First-principles data

r2SCAN-D4/SMD//B3LYP-D4 gives the aqueous-phase silicon–germanium bond oxidation of Si(OH)₃-GeH₃ (a model cluster for SiGe) with H₂O₂ as the oxidant and F⁻ present (3 extra explicit H2O, preassociated etchant at 1 mol/L, multistep oxidation) (remark: this method missed its lab check; ωB97M-V's barriers for Ge and SiGe are far above those from measured etch rates) a maximum Gibbs energy rise from the reactants or any minimum to a later transition state at 25 °C of 33.1 kJ mol⁻¹ and a log10(k_Eyring/s⁻¹) per bond at 25 °C with 1 mol/L pre-associated etchant of 7.0.